- MnBO3 in #15: DFT (r2SCAN) calculated bandgap 0.76 eV
- BaZnO2 in P3121, (01-12) surface: DFT (r2SCAN) surface formation energy 0.84 J/m^2
- SrCu3As2 in #164: r2SCAN+rVV10 calculated density 6.75 g/cm3, cohesive energy (E_coh) 3.86 eV per atom, total DOS at the Fermi energy 0.51 per eV per atom
- Pr3Ni13B2 in #191: DFT (r2SCAN) bulk modulus K 157 GPa
- ThAg2Cd (111) surface in #225: DFT (r2SCAN) surface formation energy 1.21 J/m^2
- Sr2Au6Zn3 in #167: RPBE (remark: −0.50 eV on another face) OH adsorption energy (RPBE) -0.78 eV
- K2Mn3F8 in #65: r2SCAN+U shear modulus G 23 GPa, Young's modulus of elasticity 62 GPa
- Y6UO12 in #148: r2SCAN+rVV10 volume 14.0 Å³ per atom
- HgGeTe in P3m1: r2SCAN+rVV10 calculated density 8.21 g/cm3, signed distance to the hull of all other phases (positive above) 131 meV per atom, cohesive energy (E_coh) 2.41 eV per atom, total DOS at the Fermi energy 0.21 per eV per atom
- Ag2GeSe2S in Cmc21: hybrid DFT (HSE06) calculated bandgap 1.06 eV
- Sr3FeRhO6 (10-11) surface in #167: DFT (r2SCAN) (remark: may be polar) surface formation energy 1.34 J/m^2
- ZrSnO4 in P2/c, (110) surface: DFT (r2SCAN) surface formation energy 1.42 J/m^2
- Ba2CuO2I in P21/m: DFT (r2SCAN) shear modulus G 12 GPa, Young's modulus of elasticity 32 GPa
- Mg2Zr in C2/m: DFT (r2SCAN) shear modulus G 27 GPa, Young's modulus of elasticity 70 GPa
- CoAl4 in #65, neutral Co-site vacancy: DFT (r2SCAN) net magnetic moment of the vacancy supercell relative to the pristine supercell 0.00 μ_B
- Zr4InN2 in #63: DFT (r2SCAN) shear modulus G 91 GPa, Young's modulus of elasticity 231 GPa